With r2SCAN+rVV10, we obtain for KI2Br6 (C2/c) an I 5p contribution to N(EF) in states per eV per I atom of 0.56 and a Br 4p contribution to N(EF) in states per eV per Br atom of 0.21.